DFT results

With PBE, we obtain for the (11-20) surface plane of MgSnCTe [R3m, no. 160] (3.9 Å film) a surface energy per unit area of 0.3 J/m².
Calculations on P substituting for Te (site 1 of 2) in Mo2SSeTe2 [P3m1] (1 in 8) with LDA yield a computed electronic gap between occupied and empty levels of 0.000 eV.
With r2SCAN, we obtain for a neutral Ga vacancy (site 2 of 2) in YGa4AlN6 [Cm] (36-atom cell, from the pure elements) an E_f of 7.5 eV.
With PBEsol, we obtain for Y₂TeO₆ [R-3, no. 148] a length of lattice vector a of 5.963 Å and a cell parameter along the c axis of 15.03 Å.
Calculations on Nb₂Mo₂Se₃S₃ [Pm, no. 6] with rVV10 (remark: doubtful: it includes the strain energy of another functional's geometry) yield an E_f of -0.8 eV/atom.
Calculations on ScGe₂SbSe₅ [P3m1, no. 156] with rev-vdW-DF2 (remark: doubtful) yield a mh* (harmonic average over directions) of 0.926 m_0.
With PET-OMat-S (machine-learned potential), we obtain for Ir3PtAg4 [P-6m2] an E_f of 0.3 eV/atom.
With PBE, we obtain for the (11-20) surface plane of AuInSeTe [R3m, no. 160] (4.5 Å film) an electron affinity (EA) of 3.8 eV.